First-principles data

## monoclinic O2Zr (P2_1/c), H–H defect pair (H_{i}–H_{i}), charge -1, spin 1/2, about C1 symmetry, nucleus: Zr with 7 O at 2.08 to 2.26 Å, 3.24 Å from the atom with the most spin
r2SCAN on HSE06 geometries results
remark: not checked against measurements; this charge is never the stable one
quadrupole interaction constant eQV_zz/h for zirconium-91: -13.7 MHz

## ordered Hf0.5Zr0.5O2 (Pc), Si substitutional on Hf (SiHf), polar orthorhombic phase, Hf and Zr in alternate (001) planes, charge -1, spin 1/2, about C1 symmetry, nucleus: Zr with 7 O at 2.09 to 2.29 Å, 3.34 Å from the atom with the most spin
PBEsol on HSE06 geometries results
quadrupole interaction constant eQV_zz/h for zirconium-91: 19.2 MHz
site spin magnetisation (Voronoi-cell integration): 0.007 electrons